First-principles data

crystal, system, method, remark, quadrupole coupling eQVzz/h of ⁶⁹Ga [MHz], net spin on the atom (in its Voronoi cell) [electrons]
GaN, "K at the Ga position, charge +1, spin 3/2, about Cs symmetry, nucleus: Ga with 4 N at 1.95 Å, 2.79 Å from the atom with the most spin", PBEsol on HSE06 geometries, a state with opposed spins is lower; the ground state is unsure, -1.03, -0.002